| compound | case | method | remark | result |
|---|---|---|---|---|
| OSG network (SiCOH) of composition Si$_{30}$C$_{10}$O$_{55}$H$_{30}$ with a third as many CH3 groups as silicon atoms | reaction Si-CH3 + CH3OH → Si-OCH3 + CH4 of one molecule with one Si-CH3 bond, representative 1.83 Å Si–C bond, attacked Si with O at 1.61, 1.62, 1.64 Å and C at 1.83 Å, leaving C bonded to 3 H and 1 Si, angles to the bond 110°, 111°, 112° | PBE0-D3(BJ) on r2SCAN+rVV10 geometries | the same calculation in r2SCAN+rVV10 missed its lab check on reaction energies; the glass is a bond-switching model | ΔE$_r$ (free gas + empty glass → reacted glass + free gaseous byproduct, < 0 if favorable) -1.15 eV |
| Cp_ad → CHCHCHCHCH_ad reaction on the (100) face of Rh | - | optB88-vdW//rev-vdW-DF2 | not checked against measurements | energy of reaction with all species adsorbed separately 0.61 eV |
| the reaction IrO(MeCp)* → IrO* + (MeCp)* on Ir(100) | - | r2SCAN+rVV10//rev-vdW-DF2 | this method puts whole depositions too far uphill; an adsorbate's ring lies on the surface, and has nearly left its metal | energy of reaction with all species adsorbed separately -1.43 eV |
| bare zinc-blende ZnS(110) | etch step (*Cl)(*SH)2ZnCl → the surface without it + ZnCl2(g) (ZnCl2 leaving; once the site has reacted with 2 HCl), 1.22 nm² cell | ωB97M-V//r2SCAN+rVV10 | not checked against measurements | net reaction energy after product desorption 1.13 eV |
| silicon-rich hydrogenated amorphous silicon nitride (SiN:H) with 13% H (modelled as Si52N56H16) | reaction Si-N + HBr → Si-Br + H-N of one molecule with one Si-N bond, at one 1.74 Å bond picked for a low transition state and for a low product, with the attacked Si bonded to 2 N and 2 Si, and the leaving N to 1 H and 2 Si at angles of 113° and 138° to the bond | r2SCAN+rVV10 | this method missed its lab check on reaction energies; the glass is a bond-switching model; the attacked bond doesn't fully break | E(product) − E(empty glass) − E(free molecule) -0.65 eV |
| a-Si$_3$N$_4$ surface at coverages of 4.3 nm⁻² for NH$_2$ and 4.3 nm⁻² for NH | etch step (*N)2(*NH)SiF + HF(g) + HF(g) → (*N)2SiF2 + *NH2 + HF(g) (HF breaking the Si-N back bond (to *NH), with a second HF as the proton's relay), 1.16 nm² slab cell, reaction at the Si with starting bonds of 1.61 Å to F and 1.70, 1.78 and 1.82 Å to N, of which the 1.70 Å one is cleaved | r2SCAN+rVV10 | not checked against measurements; its edge-sharing tetrahedra may be unusually reactive; one patch of a glass that a learned potential made; one site of one small amorphous model; the path runs on past a lower adduct; the surface is metastable, as it has a lower form | E$_{rxn}$ (non-interacting products minus non-interacting reactants) 1.15 eV; ΔE$_{rxn}$ from isolated reactants to adsorbed products (before desorption) 0.41 eV; E$_{des}$ of the gaseous product 0.73 eV |
| reaction AlH(N(CH3)2)* → Al(N(CH3)2)* + H* on Al/Cu-terminated θ-CuAl2(101) | - | r2SCAN+rVV10//rev-vdW-DF2 | this method puts whole depositions too far uphill | energy of reaction with all species adsorbed separately -0.23 eV |
| hydroxylated α-Al$_2$O$_3$(0001) with 15.3 bridging OH/nm² | reaction O-H* + O-Co(C5H5)* → (O)2Co* + CpH (later ligand exchange; following O-H* + CoCp2 → O-Co(C5H5)* + CpH; the grafted Co is bonded to one O and two OH of the surface), slab model with a 1.37 nm² lateral cell | r2SCAN+rVV10 | not checked against measurements; its electronic state is in doubt; the initial surface has a lower form; the reference surface isn't in its lowest form; the surface rearranged as it relaxed | ΔE$_r$ at the best site identified, products at infinite separation 1.66 eV |
| conversion of adsorbed Mo(acac)2 and adsorbed O to adsorbed Mo(CH$_3$C(O)CHC(CH$_2$)O)(acac) and adsorbed OH on Mo(111) | acac: acetylacetonate | r2SCAN+rVV10//rev-vdW-DF2 | this method puts whole depositions too far uphill | energy of reaction with all species adsorbed separately 0.23 eV |
| reaction Ti(CH3)2(NH3)Cp2* → Ti(CH3)(NH3)Cp2* + CH3* on N/Ti-terminated TiN(100) | - | rev-vdW-DF2 | this method puts whole depositions too far uphill | energy of reaction with all species adsorbed separately -0.29 eV |
| SiH$_3$CH$_3$(ads) → SiH$_2$CH$_3$(ads) + H(ads) on iPr-amd-precovered (1.3 nm⁻²) Co/Si-terminated CoSi(100) | 1.56 nm² cell, iPr-amd: N,N'-diisopropylacetamidinate | rev-vdW-DF2 | not checked against measurements; it may split as it lands | energy of reaction with all species adsorbed separately -0.45 eV |
| Si(110) surface with each topmost Si atom bonded to one F atom | etch step (*Si)(*SiF)SiF2 + F2(g) → (*Si)SiF3 + *SiF2 (F2 breaking the Si-Si chain bond; once the site has reacted with 1 F2), simulation box with 1.25 nm² in-plane area | HSE06-D3(BJ)//r2SCAN+rVV10 with a ωB97M-V cluster correction | not checked against measurements; a ligand bridges two atoms, which the equation doesn't show; the molecule's second half may instead land elsewhere or escape | energy change on forming the product from the separated reactants -7.33 eV |
| the reaction N2O* → N2* + O* on Ru(0001) precovered with 0.6 cymene per nm² | 1.59 nm² cell, cymene: p-cymene | r2SCAN+rVV10//rev-vdW-DF2 | not checked against measurements | energy of reaction with all species adsorbed separately -2.99 eV |
| decomposition of adsorbed Ru(CH$_3$C(CH)C(CH$_2$)CH$_3$)(CO)$_3$ to adsorbed Ru(CO)$_3$ and CH$_3$C(CH)C(CH$_2$)CH$_3$ species on the Al/Ru-terminated (110) surface of RuAl | - | optB88-vdW//rev-vdW-DF2 | this method puts whole depositions too far uphill | energy of reaction with all species adsorbed separately -0.13 eV |
| SiH$_3$SiH$_2$SiH$_2$* → SiH$_2$SiH$_2$* + SiH$_3$* on HfSi(210) (Si-term., b < c < a) | - | optB88-vdW//rev-vdW-DF2 | not checked against measurements; an adsorbate has partly split | energy of reaction with all species adsorbed separately -0.24 eV |
| amorphous SiO_x network with stoichiometry x = 1.5 (represented by Si$_{44}$O$_{66}$) | reaction Si-O + HCl → Si-Cl + H-O of one molecule with one Si-O bond, one site chosen for a low TS energy: bond length 1.66 Å, Si under attack bound to 2 O and 2 Si, departing O bound to 2 Si, ∠Si–O–Si = 145° | r2SCAN on r2SCAN+rVV10 geometries | the same calculation in r2SCAN+rVV10 missed its lab check on reaction energies; the glass is a bond-switching model | E(product) − E(empty glass) − E(free molecule) 0.19 eV |